First-principles data

PBEsol gives Nb3Al [P4/mmm] a near-Fermi-level density of states (DOS, window half-width ≈ 0.2 eV) of 0.642 states/eV per atom, a G_Hill of 64.09 GPa, a VRH-averaged elastic modulus E of 170.6 GPa, a c11 of 242.1 GPa, a c12 of 143.4 GPa and a c13 of 121.1 GPa.
LDA gives TlHO [P-1] (remark: doubtful: it relaxed to a cell whose proportions differ from the given one's by over 8%) a near-Fermi-level density of states (DOS, window half-width ≈ 0.2 eV) of 0.075 states/eV per atom.
HSE06 gives Co4Fe3Ni [P-4m2] (at 3 GPa) a near-Fermi-level density of states (DOS, window half-width ≈ 0.2 eV) of 0.347 states/eV per atom, a spin polarization near the Fermi level of -48.64 % and a highest spin moment of any atom of 3.101 μ_B.
PBEsol gives IrRu5 [Cmmm] (-3% biaxial strain in the (001) plane) a near-Fermi-level density of states (DOS, window half-width ≈ 0.2 eV) of 0.936 states/eV per atom, a strain energy of 49.45 meV per atom and a mean in-plane normal stress in the tension-positive convention of -20.02 GPa.
MVS gives Pb7Bi2 [P-31m] (remark: doubtful: the k-mesh, or the interpolation on it, may be too coarse) a near-Fermi-level density of states (DOS, window half-width ≈ 0.2 eV) of 0.593 states/eV per atom.
LDA predicts that In2BSbAs2 [Imm2] (ε_[100] = -1%, uniaxial) has a near-Fermi-level density of states (DOS, window half-width ≈ 0.2 eV) of 0.130 states/eV per atom.
LDA predicts that Y3Zn2Ga [P-3m1] (+1.6% biaxial strain in the (0001) plane) has a near-Fermi-level density of states (DOS, window half-width ≈ 0.2 eV) of 0.937 states/eV per atom.
MS0 predicts that VTiMoS6 [P3m1] (remark: doubtful: the average over energy may be far from the value at the Fermi level itself, and can even change the other way) has a near-Fermi-level density of states (DOS, window half-width ≈ 0.2 eV) of 0.172 states/eV per atom.
OFR2 gives PbCdSSe [P2/m] a near-Fermi-level density of states (DOS, window half-width ≈ 0.2 eV) of 0.134 states/eV per atom.
LDA predicts that IrNi5 [P-62m] (+1.5% biaxial strain parallel to (0001), zero out-of-plane strain) has a near-Fermi-level density of states (DOS, window half-width ≈ 0.2 eV) of 1.707 states/eV per atom, a spin polarization near the Fermi level of -47.31 %, a highest spin moment of any atom of 0.681 μ_B, a magnetocrystalline anisotropy energy (MAE, easy axis positive) of 0.440 meV per atom, a magnetocrystalline anisotropy energy density (positive for an easy axis) of 6.343 MJ/m³ and a μ_orb of the most magnetic element of 0.010 μ_B.
PBEsol predicts that Hf3Mo2C2N3 [R3m] has a near-Fermi-level density of states (DOS, window half-width ≈ 0.2 eV) of 0.441 states/eV per atom.
WC predicts that MgSn2Sb2 [Cmc21] has a near-Fermi-level density of states (DOS, window half-width ≈ 0.2 eV) of 0.297 states/eV per atom.